Simulation summary

compound  symmetry  system  lab value  functional  remark  result
Sn5Li2  No. 127  (100)-oriented surface, 5.1 Å thick  -  PBE+D3(BJ)  -  DOS within ~0.2 eV of EF 0.428 states/eV per atom
TaMoSe4  Cm  -  -  PBE+D3(BJ)  -  formation energy from the elements -0.74 eV atom⁻¹
Ga2NiS4  No. 164  ultrathin sheet, number of layers: 1  -  rev-vdW-DF2  doubtful: the smearing may have much effect on the result  net magnetic moment μ 0.26 μB per atom
ordered Sc0.75In0.25N  No. 166  neutral scandium vacancy (site 1 of 2), 32-site supercell  -  PBEsol  -  average outward movement of the atoms coordinating the defect site 0.135 Å; maximum change in position of a host atom 0.135 Å
AgSn2  I4/mmm  (110) surface, 4.6 Å film  -  PBEsol  -  surface energy γ 0.51 J/m^2
wurtzite HgS  -  (11-20)-oriented surface, 6.2 Å thick  bulk HgS (red HgS, P3121): band gap = 2.1 eV  rSCAN  doubtful: the cells may differ in a second way, such as a distortion that only some of them made, so their differences needn't come from the stated change  calculated bandgap 2.43 eV
InNi2Sb  No. 31  (010)-oriented surface, 6.1 Å thick  -  PET-OMat-S (machine-learned potential)  -  surface energy γ 0.80 J/m^2
rhombohedral GeTe  -  sulfur replacing tellurium, 1/16 substitution  undoped GeTe (R3m): optical gap = 0.5 eV  HSE06@PBE  -  calculated largest eigenvalue gap in the neighborhood of the Fermi level 0.551 eV; calculated energy gap between occupied and unoccupied states 0.551 eV